First-principles data

harmonic transition-state theory on r2SCAN+rVV10//rev-vdW-DF2 predicts that the bond-breaking step that turns adsorbed CH3C(CH2)NCCH3 into adsorbed CH3CNC(CH2)CH2 plus hydrogen adatom on Co/Si-terminated CoSi2(110) (remark: the same calculation in rev-vdW-DF2 missed its lab check on barriers; the surface itself rearranges) has a log10 of the forward rate constant in s⁻¹ at 200 °C of 9.8, a log10 of the forward rate constant in s⁻¹ at 300 °C of 10.4, a log10 of the forward rate constant in s⁻¹ at 400 °C of 10.8 and a log10 of the reverse rate constant in s⁻¹ at 300 °C, per site at unit coverages of 8.9.